Computed values

At the LAK on r2SCAN geometries level, an O atom (bonded to 1 In, 1 Ga and 1 Zn; 3.07 Å from the defect) at an O vacancy holding one H (charge +1; as H on metal; the missing O was bonded to 3 In; nearest metals In at 2.1 Å, In at 2.1 Å, In at 2.2 Å, Zn at 2.9 Å and Ga at 3.4 Å) in amorphous InGaZnO4 (cooled at 3 K/ps) (remark: such values missed their lab check; a learned potential made the glass) shows a quadrupole coupling C_Q of ¹⁷O of 4.40 MHz.